Relaxed structures from a DFT study of Si on Al's site next to Zn on Al's site in AlN (P63mc)

They can include metastable forms and reference structures, such as a clean host or a free molecule. Learned potentials proposed many of the starting structures, and made any amorphous part.

A periodic cell (Al148N150SiZn, charge +1, net moment 1 μB), relaxed in HSE06:
300
Lattice="15.5237 0 0 -7.7618 13.4439 0 0 0 14.9044" pbc="T T T"
Si 6.213 1.816 0
Al 9.317 1.813 0.004
Al 4.643 4.478 0.002
Al 7.784 4.482 0.006
Al 6.209 7.172 0
Al -6.232 12.547 0
Al 0.003 12.541 0.004
Al 6.201 12.549 -0.001
Al 3.111 12.551 0.001
N 6.216 1.802 1.785
N 0 1.793 1.894
N 3.102 1.802 1.89
N 9.311 1.796 1.893
N 12.416 1.794 1.894
N -1.553 4.48 1.895
N 1.55 4.483 1.895
N 4.659 4.478 1.892
N 7.765 4.48 1.895
N 10.867 4.48 1.895
N -3.105 7.167 1.896
N 0.001 7.165 1.896
N 3.106 7.169 1.894
N 6.209 7.168 1.896
N 9.311 7.163 1.895
N -4.662 9.846 1.898
N -1.548 9.846 1.898
N 1.552 9.862 1.894
N 4.656 9.86 1.896
N 7.76 9.858 1.897
N -6.222 12.551 1.9
N 0.008 12.555 1.895
N 3.107 12.552 1.898
N 6.204 12.55 1.897
N -3.104 12.543 2.069
Al 1.545 0.897 2.484
Al 4.646 0.949 2.474
Al 7.778 0.892 2.477
Al 10.871 0.897 2.485
Al 13.969 0.898 2.482
Al -0.003 3.586 2.483
Al 3.095 3.597 2.486
Al 6.214 3.611 2.477
Al 9.322 3.59 2.489
Al 12.42 3.585 2.484
Al -1.552 6.271 2.483
Al 1.552 6.275 2.484
Al 4.656 6.28 2.483
Al 7.761 6.278 2.486
Al 10.867 6.273 2.484
Al -3.106 8.955 2.485
Al 0.007 8.951 2.483
Al 3.105 8.963 2.481
Al 6.207 8.963 2.483
Al 9.306 8.952 2.483
Al -4.715 11.616 2.487
Al -1.5 11.613 2.489
Al 1.566 11.649 2.484
Al 7.748 11.65 2.484
Al 4.657 11.651 2.485
N 1.555 0.898 4.379
N 4.668 0.904 4.361
N 7.751 0.904 4.364
N 10.863 0.898 4.38
N 13.971 0.897 4.38
N 0.001 3.585 4.38
N 3.105 3.585 4.378
N 6.209 3.573 4.363
N 9.313 3.585 4.38
N 12.418 3.585 4.381
N -1.552 6.273 4.38
N 1.554 6.273 4.381
N 4.658 6.271 4.379
N 7.759 6.27 4.381
N 10.865 6.273 4.381
N -3.105 8.962 4.382
N 0.001 8.962 4.38
N 3.104 8.962 4.379
N 6.208 8.961 4.38
N 9.312 8.961 4.381
N -4.659 11.652 4.381
N -1.55 11.65 4.38
N 1.551 11.654 4.38
N 4.655 11.652 4.382
N 7.76 11.652 4.381
Al -0.002 1.794 4.968
Al 3.099 1.797 4.968
Al 6.215 1.796 4.984
Al 9.315 1.796 4.967
Al 12.419 1.794 4.969
Al -1.553 4.481 4.968
Al 1.55 4.483 4.969
Al 4.656 4.482 4.966
Al 7.763 4.481 4.968
Al 10.868 4.482 4.97
Al -3.105 7.167 4.968
Al 0 7.168 4.968
Al 3.105 7.171 4.968
Al 6.208 7.171 4.969
Al 9.313 7.168 4.97
Al -1.552 9.849 4.972
Al -4.658 9.851 4.971
Al 1.553 9.858 4.968
Al 4.656 9.859 4.968
Al 7.759 9.858 4.968
Al -3.104 12.547 4.963
Al 3.106 12.549 4.97
Al 6.207 12.549 4.969
Al -6.217 12.551 4.971
Al 0.004 12.551 4.968
N 0.001 1.792 6.864
N 3.109 1.791 6.862
N 6.208 1.792 6.871
N 9.311 1.792 6.863
N 12.417 1.793 6.865
N -1.552 4.481 6.865
N 1.554 4.48 6.866
N 4.659 4.48 6.862
N 7.759 4.479 6.863
N 10.865 4.481 6.867
N -3.105 7.171 6.865
N 0 7.171 6.865
N 3.105 7.17 6.865
N 6.209 7.169 6.866
N 9.313 7.17 6.866
N -4.658 9.861 6.866
N -1.553 9.862 6.867
N 1.552 9.861 6.865
N 4.656 9.859 6.865
N 7.761 9.859 6.865
N -6.208 12.548 6.866
N 3.103 12.549 6.866
N 6.209 12.549 6.865
N -3.105 12.551 6.858
N -0.002 12.551 6.863
Al 1.551 0.897 7.452
Al 4.654 0.894 7.458
Al 7.765 0.896 7.455
Al 10.866 0.897 7.452
Al 13.971 0.897 7.452
Al -0.001 3.585 7.452
Al 3.105 3.586 7.453
Al 6.209 3.59 7.455
Al 9.314 3.585 7.453
Al 12.419 3.585 7.452
Al -1.553 6.274 7.451
Al 1.552 6.275 7.451
Al 4.657 6.275 7.452
Al 7.761 6.275 7.452
Al 10.866 6.275 7.452
Al -3.106 8.962 7.452
Al 0.001 8.963 7.452
Al 3.105 8.963 7.452
Al 6.208 8.964 7.452
Al 9.312 8.963 7.452
Al -4.657 11.652 7.455
Al -1.554 11.653 7.456
Al 1.553 11.651 7.452
Al 4.657 11.652 7.451
Al 7.76 11.651 7.451
N 13.971 0.898 9.349
N 0 3.585 9.349
N 12.419 3.585 9.35
N -1.553 6.275 9.348
N 1.553 6.275 9.349
N 10.866 6.275 9.349
N -3.105 8.964 9.349
N 0 8.964 9.349
N 6.209 8.963 9.349
N 9.314 8.964 9.349
N 4.656 11.652 9.348
N 7.762 11.652 9.348
N 1.554 0.898 9.35
N 4.655 0.894 9.356
N 7.763 0.897 9.351
N 10.864 0.899 9.352
N 3.107 3.585 9.353
N 6.209 3.588 9.351
N 9.312 3.585 9.354
N 4.657 6.272 9.352
N 7.761 6.273 9.351
N 3.104 8.964 9.35
N -4.654 11.655 9.355
N -1.555 11.656 9.357
N 1.55 11.653 9.351
Al -0.001 1.794 9.935
Al 3.102 1.794 9.938
Al 6.21 1.795 9.918
Al 9.315 1.794 9.937
Al 12.419 1.794 9.935
Al -1.552 4.483 9.934
Al 1.55 4.483 9.933
Al 4.657 4.483 9.938
Al 7.762 4.484 9.936
Al 10.868 4.483 9.933
Al -3.104 7.17 9.935
Al -0.001 7.171 9.934
Al 3.104 7.172 9.935
Al 6.209 7.172 9.934
Al 9.315 7.171 9.934
Al -4.658 9.858 9.935
Al -1.553 9.857 9.934
Al 1.552 9.859 9.936
Al 4.657 9.86 9.934
Al 7.761 9.86 9.935
Al -6.212 12.548 9.934
Al 0.001 12.549 9.937
Al 3.105 12.548 9.934
Al 6.209 12.548 9.934
Al -3.106 12.548 9.951
N 0.001 1.793 11.835
N 3.108 1.794 11.842
N 6.214 1.799 11.814
N 9.307 1.792 11.845
N 12.416 1.793 11.835
N -1.553 4.482 11.832
N 1.552 4.483 11.831
N 4.664 4.477 11.846
N 7.758 4.479 11.843
N 10.866 4.482 11.832
N -3.105 7.17 11.833
N 0 7.17 11.831
N 3.106 7.17 11.835
N 6.209 7.171 11.833
N 9.312 7.168 11.833
N -4.658 9.857 11.832
N -1.553 9.857 11.83
N 1.551 9.863 11.836
N 4.656 9.86 11.833
N 7.761 9.86 11.834
N 6.207 12.55 11.831
N -6.215 12.551 11.83
N 0.003 12.561 11.842
N 3.105 12.55 11.831
N -3.104 12.558 11.867
Al 1.551 0.895 12.417
Al 4.67 0.92 12.406
Al 7.75 0.906 12.398
Al 10.867 0.895 12.416
Al 13.97 0.896 12.417
Al -0.001 3.587 12.416
Al 3.099 3.591 12.418
Al 6.213 3.577 12.399
Al 9.319 3.59 12.416
Al 12.42 3.586 12.416
Al -1.552 6.274 12.418
Al 1.551 6.276 12.417
Al 4.659 6.277 12.417
Al 7.76 6.277 12.416
Al 10.867 6.275 12.417
Al -3.105 8.962 12.419
Al 0.001 8.96 12.42
Al 3.105 8.965 12.418
Al 6.208 8.965 12.418
Al 9.312 8.961 12.42
Al -4.673 11.646 12.424
Al -1.541 11.642 12.424
Al 1.557 11.655 12.419
Al 4.657 11.652 12.416
Al 7.757 11.652 12.419
N 1.572 0.9 14.318
N 10.846 0.9 14.317
N 13.969 0.898 14.316
N 7.666 0.96 14.349
N 4.752 1.065 14.331
N 6.226 3.499 14.349
N 0 3.585 14.315
N 3.098 3.601 14.316
N 9.317 3.588 14.316
N 12.418 3.584 14.315
N -1.552 6.271 14.316
N 1.555 6.274 14.315
N 4.667 6.259 14.317
N 7.751 6.257 14.316
N 10.864 6.272 14.316
N 0.01 8.949 14.317
N 9.302 8.946 14.317
N -3.106 8.96 14.319
N 3.106 8.963 14.317
N 6.206 8.959 14.317
N -4.749 11.608 14.313
N -1.458 11.599 14.308
N 1.559 11.672 14.318
N 4.653 11.654 14.315
N 7.742 11.653 14.317
Zn -3.1 12.545 14.775
Al 0.001 1.794 14.9
Al 3.103 1.823 14.903
Al 12.416 1.795 14.901
Al -1.553 4.48 14.901
Al 1.543 4.489 14.902
Al 10.875 4.485 14.903
Al -3.105 7.167 14.901
Al 0.003 7.164 14.902
Al 3.105 7.169 14.9
Al 9.31 7.161 14.901
Al -4.668 9.843 14.902
Al -1.543 9.839 14.901
Al 1.551 9.863 14.898
Al 4.657 9.861 14.902
Al 7.758 9.859 14.9

A periodic cell (Al148N150SiZn), relaxed in HSE06:
300
Lattice="15.5237 0 0 -7.7618 13.4439 0 0 0 14.9044" pbc="T T T"
Al 3.117 1.809 0.003
Si 6.2 1.807 0.001
Al 9.309 1.808 0.006
Al 12.416 1.793 -0.001
Al -1.552 4.48 -0.001
Al 1.546 4.486 0.001
Al 4.643 4.473 0.004
Al 7.781 4.479 0.009
Al 10.873 4.484 0.001
Al 0.001 7.167 0
Al 6.21 7.171 0.002
Al 9.311 7.165 -0.001
Al 4.656 9.861 -0.001
Zn -3.101 12.53 0.025
Al -0.02 12.531 0.004
Al 3.106 12.55 0.004
Al 6.205 12.548 0.001
N 6.211 1.8 1.787
N 0.002 1.792 1.896
N 3.108 1.798 1.897
N 9.309 1.795 1.895
N 12.416 1.793 1.896
N -1.553 4.48 1.898
N 1.552 4.482 1.899
N 4.659 4.479 1.894
N 7.763 4.48 1.898
N 10.866 4.48 1.898
N -3.105 7.169 1.898
N 0.001 7.168 1.899
N 3.106 7.169 1.896
N 6.209 7.169 1.898
N 9.312 7.165 1.898
N -4.66 9.856 1.9
N -1.551 9.856 1.9
N 1.552 9.862 1.895
N 4.656 9.86 1.898
N 7.76 9.858 1.897
N -6.214 12.548 1.901
N 6.206 12.549 1.9
N 0 12.552 1.897
N 3.105 12.55 1.9
N -3.104 12.55 2.041
Al 1.554 0.892 2.482
Al 4.644 0.885 2.486
Al 7.767 0.888 2.473
Al 10.868 0.896 2.485
Al 13.972 0.896 2.482
Al -0.001 3.584 2.484
Al 3.099 3.586 2.487
Al 6.21 3.599 2.475
Al 9.319 3.588 2.489
Al 12.42 3.585 2.485
Al -1.553 6.275 2.483
Al 1.551 6.275 2.485
Al 4.656 6.277 2.484
Al 7.762 6.278 2.487
Al 10.868 6.276 2.484
Al -3.106 8.967 2.481
Al -0.002 8.963 2.482
Al 3.103 8.964 2.481
Al 6.209 8.965 2.483
Al 9.315 8.964 2.481
Al -1.558 11.648 2.497
Al -4.657 11.651 2.494
Al 1.552 11.652 2.483
Al 4.657 11.652 2.486
Al 7.762 11.652 2.483
N 1.555 0.898 4.382
N 4.667 0.923 4.383
N 7.751 0.905 4.365
N 10.863 0.898 4.381
N 13.97 0.898 4.381
N 0 3.585 4.382
N 3.104 3.59 4.381
N 6.211 3.578 4.365
N 9.314 3.586 4.382
N 12.418 3.585 4.382
N -1.553 6.273 4.381
N 1.553 6.274 4.382
N 4.658 6.272 4.38
N 7.759 6.271 4.382
N 10.865 6.272 4.382
N -3.105 8.962 4.383
N 0.002 8.96 4.381
N 3.104 8.962 4.38
N 6.207 8.961 4.381
N 9.311 8.959 4.381
N -4.672 11.645 4.399
N -1.537 11.643 4.399
N 1.553 11.654 4.381
N 4.655 11.652 4.383
N 7.757 11.652 4.382
Al -3.104 12.548 4.937
Al 0.001 1.792 4.967
Al 3.105 1.797 4.969
Al 6.209 1.797 4.985
Al 9.311 1.794 4.965
Al 12.418 1.793 4.969
Al -1.552 4.482 4.968
Al 1.551 4.483 4.969
Al 4.656 4.48 4.966
Al 7.762 4.481 4.967
Al 10.868 4.483 4.97
Al -3.105 7.171 4.966
Al 0 7.17 4.967
Al 3.104 7.171 4.968
Al 6.208 7.171 4.969
Al 9.313 7.17 4.968
Al -4.66 9.857 4.97
Al -1.551 9.855 4.971
Al 1.551 9.859 4.966
Al 4.656 9.859 4.968
Al 7.761 9.859 4.966
Al -6.213 12.547 4.971
Al 0 12.548 4.968
Al 3.104 12.548 4.968
Al 6.208 12.548 4.967
N -3.105 12.551 6.849
N -0.002 1.794 6.865
N 3.104 1.795 6.865
N 6.212 1.796 6.874
N 9.313 1.793 6.862
N 12.417 1.793 6.867
N -1.553 4.481 6.866
N 1.553 4.481 6.867
N 4.659 4.481 6.863
N 7.76 4.48 6.864
N 10.865 4.48 6.868
N -3.105 7.167 6.864
N 0 7.169 6.865
N 3.105 7.17 6.867
N 6.208 7.169 6.867
N 9.312 7.168 6.866
N -4.659 9.855 6.867
N -1.552 9.857 6.868
N 1.553 9.86 6.864
N 4.656 9.859 6.866
N 7.76 9.858 6.864
N 3.104 12.549 6.866
N 6.207 12.549 6.865
N -6.214 12.55 6.868
N 0.003 12.553 6.865
Al 4.654 0.892 7.446
Al -3.106 8.961 7.449
Al -4.655 11.653 7.442
Al -1.556 11.654 7.442
Al 1.551 0.897 7.451
Al 7.765 0.896 7.454
Al 10.866 0.897 7.452
Al 13.971 0.896 7.452
Al -0.001 3.585 7.452
Al 3.105 3.585 7.454
Al 6.209 3.589 7.456
Al 9.313 3.585 7.453
Al 12.419 3.585 7.453
Al -1.553 6.274 7.451
Al 1.552 6.274 7.453
Al 4.656 6.274 7.454
Al 7.761 6.274 7.453
Al 10.866 6.275 7.452
Al 0 8.962 7.451
Al 3.104 8.964 7.453
Al 6.209 8.964 7.452
Al 9.313 8.963 7.451
Al 1.552 11.652 7.452
Al 4.657 11.652 7.452
Al 7.76 11.651 7.451
N 1.552 0.9 9.347
N 4.655 0.896 9.344
N 7.765 0.898 9.348
N -1.553 6.273 9.349
N 10.866 6.274 9.35
N -3.105 8.96 9.343
N 0.002 8.962 9.347
N 9.311 8.961 9.347
N -4.656 11.653 9.342
N -1.553 11.654 9.344
N 1.552 11.652 9.35
N 4.656 11.652 9.349
N 7.759 11.65 9.346
N 10.864 0.898 9.352
N 13.971 0.897 9.35
N 0 3.585 9.35
N 3.107 3.586 9.354
N 6.209 3.59 9.352
N 9.312 3.584 9.354
N 12.418 3.585 9.351
N 1.553 6.274 9.351
N 4.656 6.272 9.354
N 7.761 6.272 9.352
N 3.104 8.963 9.352
N 6.208 8.963 9.35
Al 0.001 1.792 9.937
Al 3.105 1.79 9.936
Al 6.208 1.791 9.916
Al 9.313 1.792 9.939
Al 12.419 1.792 9.937
Al -1.552 4.482 9.936
Al 1.551 4.482 9.936
Al 4.657 4.481 9.941
Al 7.761 4.482 9.939
Al 10.868 4.483 9.935
Al -3.105 7.172 9.936
Al -0.001 7.171 9.936
Al 3.103 7.171 9.937
Al 6.209 7.172 9.936
Al 9.315 7.172 9.936
Al -4.657 9.859 9.929
Al -1.554 9.858 9.928
Al 1.55 9.86 9.938
Al 4.656 9.86 9.937
Al 7.762 9.86 9.937
Al -6.21 12.547 9.929
Al -3.106 12.547 9.941
Al -0.002 12.548 9.933
Al 3.104 12.547 9.936
Al 6.21 12.547 9.936
N 0.001 1.792 11.836
N 3.11 1.791 11.837
N 6.213 1.797 11.807
N 9.307 1.792 11.847
N 12.416 1.792 11.836
N -1.552 4.481 11.834
N 1.553 4.481 11.833
N 4.664 4.476 11.848
N 7.757 4.478 11.845
N 10.865 4.481 11.834
N -3.105 7.168 11.833
N 0 7.169 11.832
N 3.106 7.169 11.837
N 6.209 7.17 11.835
N 9.312 7.167 11.834
N -4.657 9.853 11.819
N -1.554 9.853 11.818
N 1.55 9.863 11.837
N 4.656 9.86 11.835
N 7.761 9.859 11.834
N 3.104 12.549 11.833
N 6.207 12.548 11.832
N -6.216 12.551 11.819
N -3.104 12.556 11.84
N 0.003 12.561 11.831
Al 1.556 0.89 12.418
Al 4.671 0.904 12.417
Al 7.744 0.902 12.399
Al 10.865 0.894 12.419
Al 13.972 0.895 12.42
Al 0 3.584 12.42
Al 3.1 3.583 12.422
Al 6.211 3.569 12.404
Al 9.317 3.588 12.419
Al 12.42 3.586 12.419
Al -1.553 6.275 12.42
Al 1.55 6.274 12.42
Al 4.658 6.275 12.42
Al 7.761 6.276 12.419
Al 10.867 6.276 12.419
Al -3.106 8.966 12.418
Al -0.006 8.964 12.422
Al 3.103 8.965 12.421
Al 6.21 8.965 12.42
Al 9.317 8.965 12.421
Al -4.665 11.648 12.428
Al -1.551 11.644 12.428
Al 1.549 11.657 12.422
Al 4.657 11.653 12.42
Al 7.764 11.654 12.422
N 1.573 0.898 14.318
N 10.846 0.901 14.32
N 13.969 0.898 14.319
N 7.665 0.96 14.348
N 4.753 1.071 14.312
N 0 3.584 14.318
N 3.097 3.598 14.319
N 9.317 3.587 14.318
N 12.418 3.584 14.317
N -1.553 6.27 14.318
N 1.554 6.272 14.318
N 4.666 6.259 14.319
N 7.752 6.256 14.319
N 10.865 6.27 14.318
N 0.008 8.947 14.318
N 9.303 8.944 14.318
N -3.106 8.96 14.316
N 3.105 8.963 14.319
N 6.206 8.96 14.319
N -4.751 11.604 14.281
N -1.458 11.595 14.279
N 1.557 11.674 14.32
N 4.652 11.655 14.318
N 7.742 11.655 14.318
N 6.228 3.5 14.351
Al 0.008 1.789 14.902
Al -3.105 7.174 14.903
Al 3.105 7.169 14.902
Al -4.665 9.864 14.899
Al -1.547 9.859 14.9
Al 1.546 9.865 14.899
Al 7.763 9.861 14.901
Al -6.21 12.537 14.903

A periodic cell (Al148N150SiZn, charge +1, net moment 1 μB), relaxed in DD-r2SCAN (23.6% exact exchange):
300
Lattice="15.468 0 0 -7.734 13.3956 0 0 0 14.8518" pbc="T T T"
Al 3.091 1.815 -0.001
Si 6.191 1.809 0.001
Al 9.283 1.806 0.005
Al 4.626 4.462 0.003
Al 7.755 4.466 0.007
Al 10.835 4.468 -0.001
Al 6.187 7.146 0.001
Al -6.208 12.501 0.001
Al 0.001 12.495 0.005
Al 3.099 12.505 0.002
Al 6.179 12.504 -0.001
N 6.194 1.796 1.78
N 0 1.787 1.888
N 3.091 1.796 1.885
N 9.277 1.789 1.887
N 12.371 1.787 1.888
N -1.548 4.463 1.889
N 1.544 4.467 1.889
N 4.642 4.461 1.886
N 7.737 4.464 1.888
N 10.827 4.464 1.889
N -3.094 7.141 1.89
N 0.001 7.139 1.89
N 3.094 7.142 1.888
N 6.187 7.142 1.891
N 9.278 7.137 1.889
N -4.645 9.81 1.892
N -1.543 9.81 1.891
N 1.546 9.826 1.888
N 4.639 9.824 1.89
N 7.732 9.823 1.891
N -6.2 12.505 1.893
N 0.008 12.51 1.889
N 3.096 12.506 1.892
N 6.181 12.505 1.891
N -3.093 12.5 2.073
Al 1.539 0.894 2.476
Al 7.751 0.889 2.47
Al 10.832 0.893 2.477
Al 13.919 0.894 2.474
Al 4.629 0.952 2.469
Al -0.003 3.573 2.475
Al 3.084 3.585 2.478
Al 6.192 3.599 2.469
Al 9.288 3.576 2.481
Al 12.376 3.572 2.476
Al -1.547 6.249 2.475
Al 10.828 6.25 2.476
Al 1.546 6.252 2.476
Al 4.639 6.257 2.475
Al 7.734 6.255 2.478
Al -3.095 8.923 2.477
Al 0.007 8.918 2.475
Al 3.094 8.93 2.473
Al 6.185 8.931 2.475
Al 9.272 8.919 2.475
Al -4.703 11.572 2.482
Al -1.49 11.568 2.483
Al 1.561 11.607 2.476
Al 4.64 11.609 2.477
Al 7.719 11.608 2.476
N 4.651 0.901 4.346
N 7.723 0.9 4.35
N 6.187 3.56 4.349
N 1.55 0.894 4.365
N 10.824 0.894 4.365
N 13.92 0.894 4.365
N 0.001 3.572 4.365
N 3.094 3.572 4.364
N 9.28 3.572 4.366
N 12.373 3.572 4.366
N 4.641 6.248 4.364
N 7.731 6.248 4.366
N -1.547 6.251 4.366
N 1.548 6.251 4.366
N 10.826 6.25 4.366
N -3.094 8.93 4.367
N 0.001 8.93 4.366
N 3.093 8.93 4.364
N 6.186 8.929 4.365
N 9.279 8.928 4.366
N -4.642 11.61 4.366
N -1.545 11.608 4.365
N 1.545 11.612 4.365
N 4.638 11.61 4.367
N 7.732 11.61 4.367
Al -3.093 12.501 4.949
Al -0.003 1.788 4.951
Al 3.088 1.79 4.952
Al 6.192 1.789 4.968
Al 9.282 1.789 4.951
Al 12.374 1.787 4.952
Al -1.547 4.465 4.951
Al 1.544 4.467 4.953
Al 4.639 4.466 4.95
Al 7.735 4.465 4.951
Al 10.829 4.466 4.953
Al -3.094 7.141 4.951
Al 0 7.142 4.952
Al 3.093 7.145 4.952
Al 6.186 7.145 4.953
Al 9.28 7.142 4.953
Al -4.641 9.815 4.955
Al -1.547 9.814 4.956
Al 1.547 9.822 4.952
Al 4.639 9.823 4.951
Al 7.732 9.822 4.952
Al -6.195 12.506 4.955
Al 0.004 12.506 4.953
Al 3.095 12.503 4.953
Al 6.185 12.503 4.952
N 0.001 1.786 6.841
N 3.097 1.785 6.839
N 6.185 1.786 6.848
N 9.277 1.786 6.839
N 12.373 1.786 6.842
N -1.547 4.465 6.841
N 1.548 4.464 6.843
N 4.642 4.463 6.839
N 7.731 4.463 6.84
N 10.826 4.464 6.843
N -3.094 7.144 6.841
N 0 7.145 6.841
N 3.094 7.144 6.842
N 6.186 7.143 6.843
N 9.28 7.144 6.842
N -4.641 9.826 6.843
N -1.547 9.827 6.844
N 1.546 9.825 6.841
N 4.639 9.823 6.841
N 7.733 9.823 6.841
N -6.186 12.503 6.843
N -3.093 12.506 6.836
N -0.002 12.505 6.84
N 3.092 12.504 6.843
N 6.186 12.503 6.841
Al 1.545 0.894 7.427
Al 4.637 0.89 7.434
Al 7.737 0.892 7.43
Al 10.827 0.894 7.427
Al 13.921 0.893 7.426
Al -0.001 3.572 7.426
Al 3.094 3.573 7.428
Al 6.186 3.577 7.43
Al 9.28 3.572 7.428
Al 12.375 3.572 7.427
Al -1.547 6.251 7.426
Al 1.547 6.252 7.426
Al 4.64 6.252 7.427
Al 7.733 6.252 7.427
Al 10.827 6.252 7.427
Al -3.094 8.929 7.427
Al 0.001 8.93 7.427
Al 3.093 8.931 7.427
Al 6.186 8.931 7.426
Al 9.279 8.93 7.427
Al -4.64 11.61 7.431
Al -1.548 11.611 7.431
Al 1.547 11.609 7.427
Al 4.64 11.609 7.426
Al 7.732 11.609 7.426
N 1.548 0.895 9.318
N 4.639 0.891 9.325
N 7.735 0.893 9.319
N 10.825 0.895 9.319
N 13.921 0.894 9.317
N 0 3.572 9.317
N 3.096 3.572 9.321
N 6.187 3.575 9.319
N 9.279 3.571 9.321
N 12.374 3.572 9.317
N 4.64 6.249 9.32
N 7.733 6.25 9.319
N -1.547 6.252 9.316
N 1.547 6.252 9.317
N 10.827 6.252 9.317
N -3.094 8.931 9.316
N 0 8.931 9.317
N 3.092 8.931 9.318
N 6.187 8.931 9.317
N 9.28 8.931 9.317
N -4.637 11.612 9.323
N -1.549 11.614 9.326
N 1.544 11.611 9.319
N 4.639 11.61 9.316
N 7.733 11.61 9.316
Al -0.001 1.787 9.901
Al 3.091 1.787 9.904
Al 6.188 1.788 9.885
Al 9.282 1.787 9.903
Al 12.375 1.787 9.901
Al -1.547 4.466 9.9
Al 1.545 4.467 9.899
Al 4.64 4.467 9.904
Al 7.734 4.467 9.902
Al 10.829 4.467 9.899
Al -3.093 7.144 9.901
Al -0.001 7.144 9.9
Al 3.092 7.145 9.901
Al 6.187 7.146 9.9
Al 9.281 7.145 9.9
Al -4.641 9.821 9.901
Al -1.547 9.82 9.9
Al 1.546 9.824 9.902
Al 4.64 9.824 9.9
Al 7.733 9.824 9.901
Al -6.19 12.503 9.9
Al -3.095 12.502 9.919
Al 0.002 12.503 9.903
Al 3.094 12.503 9.9
Al 6.186 12.503 9.9
N 0.001 1.786 11.794
N 3.097 1.788 11.801
N 6.192 1.792 11.773
N 9.273 1.785 11.805
N 12.371 1.786 11.794
N -1.547 4.465 11.791
N 1.547 4.466 11.79
N 4.647 4.461 11.805
N 7.73 4.462 11.802
N 10.827 4.465 11.791
N -3.094 7.144 11.792
N 0 7.143 11.79
N 3.095 7.144 11.794
N 6.187 7.144 11.792
N 9.279 7.141 11.792
N -4.641 9.82 11.79
N -1.547 9.82 11.788
N 1.545 9.827 11.795
N 4.64 9.824 11.792
N 7.733 9.824 11.793
N -6.193 12.506 11.788
N -3.093 12.512 11.829
N 0.003 12.515 11.8
N 3.094 12.505 11.791
N 6.184 12.504 11.79
Al 1.545 0.891 12.374
Al 4.653 0.918 12.362
Al 7.722 0.902 12.355
Al 10.828 0.892 12.373
Al 13.92 0.893 12.374
Al -0.001 3.573 12.374
Al 3.087 3.578 12.375
Al 6.191 3.564 12.357
Al 9.286 3.576 12.373
Al 12.375 3.573 12.374
Al -1.547 6.251 12.375
Al 1.545 6.253 12.374
Al 4.642 6.254 12.374
Al 7.732 6.254 12.373
Al 10.828 6.252 12.374
Al -3.095 8.929 12.376
Al 0.001 8.927 12.377
Al 3.094 8.932 12.375
Al 6.186 8.932 12.375
Al 9.278 8.928 12.377
Al -4.659 11.602 12.381
Al -1.533 11.598 12.381
Al 1.551 11.613 12.376
Al 4.64 11.61 12.374
Al 7.728 11.61 12.376
N 1.566 0.896 14.269
N 10.807 0.897 14.268
N 13.919 0.895 14.267
N 7.638 0.956 14.299
N 4.735 1.061 14.282
N 6.203 3.485 14.3
N 0 3.572 14.266
N 3.087 3.588 14.266
N 9.283 3.574 14.266
N 12.373 3.571 14.265
N -1.547 6.249 14.267
N 4.65 6.237 14.267
N 7.723 6.234 14.266
N 10.825 6.249 14.266
N 1.549 6.251 14.265
N -3.095 8.928 14.268
N 0.009 8.916 14.267
N 3.095 8.931 14.267
N 6.184 8.927 14.267
N 9.269 8.913 14.268
N -4.732 11.566 14.262
N -1.453 11.557 14.257
N 1.553 11.63 14.269
N 4.636 11.612 14.266
N 7.715 11.611 14.268
Zn -3.09 12.501 14.696
Al 0.001 1.787 14.848
Al 12.371 1.788 14.849
Al -1.548 4.464 14.85
Al -3.094 7.142 14.85
Al 0.002 7.138 14.85
Al 3.094 7.143 14.848
Al 9.276 7.136 14.849
Al -4.651 9.809 14.849
Al -1.538 9.805 14.849
Al 1.545 9.827 14.846
Al 7.731 9.823 14.849
Al 1.538 4.473 14.85
Al 4.64 9.825 14.85
